First-principles data

At the r2SCAN meta-GGA level, trigonal W₂SSe₂Te (P3m1) (P3m1 order with 5% unlike pairs) (remark: doubtful: it includes the strain energy of another functional's geometry) shows an E_rel (reference: P3m1 ordering, 0% unlike pairs) of 1.007 meV per atom.